DFT results

## cubic PtCuGaCd (space group F-43m)
MACE-MPA-0 (machine-learned potential) results
volume: 15.8 Å³/atom

## monoclinic HfSn2S6 (space group C2/m)
r2SCAN+D3(BJ) results
volume: 22.9 Å³/atom

## cubic K2NbRuO6 (space group Fm-3m)
MACE-MPA-0 (machine-learned potential) results
polycrystalline shear modulus in the Voigt-Reuss-Hill approximation: 82.08 GPa
VRH-averaged elastic modulus E: 209.7 GPa
elastic stiffness c11: 308.7 GPa
elastic stiffness c12: 80.84 GPa
elastic stiffness c44: 65.76 GPa
ν (Hill average): 0.277

## monoclinic BaPbGa4O8 (space group Pm)
SevenNet-l3i5 (machine-learned potential) results
enthalpy of formation: -1.94 eV per atom

## orthorhombic Ba4TiRuO8 (space group Cmmm), -0.5% uniaxial strain along [010]
PBEsol results
average DOS within approximately ±0.4 eV of the Fermi level: 0.266 states/eV per atom
near-E_F spin polarization: -89.29 %
largest on-site spin moment: 1.307 μB
strain energy: 0.200 meV atom⁻¹
uniaxial stress (tension positive): -0.789 GPa

## orthorhombic NbV2Sb (space group Ama2)
AM05 results
average DOS within approximately ±0.2 eV of the Fermi level: 0.649 states/eV per atom

## rhombohedral GaIn3AlN5 (space group R3m), -0.75% uniaxial strain along [11-20]
HSE06 results
lattice parameter a: 3.367 angstrom
lattice parameter c: 41.64 angstrom
ρ: 6.264 g/cm³
avg. NN distance r_NN: 2.014 angstrom
smallest first-neighbour distance of gallium: 1.920 angstrom
first-shell Ga bond distance (max.): 2.039 angstrom

## rhombohedral NaUN4 (space group R-3m)
PBEsol results
average DOS within approximately ±0.2 eV of the Fermi level: 0.702 states/eV per atom

## tetragonal La5As4Bi (space group I4/mmm), -3% uniaxial strain along [110]
revTPSS results
589 nm reflectivity: 34.88 %
refractive index at 589 nm: 3.061
Im(ñ) at 589 nm: 1.520
Im(ñ) at 193 nm: 2.362

## GaAl3P2Sb2 (space group Cm), +3% biaxial strain in the (001) plane, other dimensions held
WC results
calculated minimum direct band gap: 0.154 eV

## Nb3Ag2 (space group P63/mmc)
MS0 results
enthalpy of formation: 0.74 eV per atom

## orthorhombic Os2Fe4GaSn (space group Amm2), -1.2% biaxial strain in the (010) plane
LAK results
total magnetic moment per atom: 1.60 μ_B/atom

## C6H10O3 (space group P32)
HSE06+D3(BJ) results
calculated minimum direct band gap: 6.387 eV

## tetragonal Ti2FeCo9 (space group P4/mmm)
PBEsol results
total magnetic moment per atom: 0.95 μ_B/atom

## FePd6Cu (space group P4/mmm)
r²SCAN results
total magnetic moment per atom: 0.63 μ_B/atom

## orthorhombic V2WMoS8 (space group Imm2)
PBEsol+DMFT results
highest long-lived on-site d-electron moment in the paramagnetic (PM) phase: 0.470 μB
highest instantaneous on-site magnetic moment of the d electrons: 1.811 μB
m*/m_band: 1.457

## MnMoS4Cl (space group P4/nmm)
PBEsol+DMFT results
highest long-lived on-site d-electron moment in the paramagnetic (PM) phase: 4.139 μB
highest instantaneous on-site magnetic moment of the d electrons: 4.245 μB

## orthorhombic Zn6Se4TeS (space group C222)
r²SCAN results
ρ: 5.205 g/cm³
avg. NN distance r_NN: 2.426 angstrom
lattice parameter a: 5.698 angstrom
length of lattice vector b: 17.07 angstrom
lattice parameter c: 5.695 angstrom
mean Zn-site bond distance (CN = 4): 2.468 angstrom

## monoclinic MnFe2SiGe (space group P2/m)
HSE06 results
calculated band gap E_g: 0.00 eV

## triclinic NaSbV4O12 (space group P-1), +3% biaxial strain in the (001) plane
r²SCAN results
calculated band gap E_g: 1.69 eV

## cubic NbRuCoGa (space group F-43m), on the lattice of NbRuCoAl
PBEsol results
average DOS within approximately ±0.2 eV of the Fermi level: 0.575 states/eV per atom
mean Fermi velocity ⟨v_F⟩: 2.581 10⁵ m/s
near-E_F spin polarization: 69.95 %
polycrystalline shear modulus in the Voigt-Reuss-Hill approximation: 64.53 GPa
VRH-averaged elastic modulus E: 177.1 GPa
elastic stiffness c11: 272.1 GPa

## tetragonal TiPt8 (space group I4/mmm), +1% uniaxial strain along [001]
GFN1-xTB (tight binding) results
strain energy: 0.350 meV atom⁻¹
uniaxial stress (tension positive): 0.675 GPa

## ZrW4Se10 (space group P-3m1)
rVV10 results
remark: without LO-TO splitting
highest optical phonon frequency at Γ: 277 cm-1

## trigonal Mg2Y3Tl (space group P-3m1)
PBEsol results
bulk modulus B: 52 GPa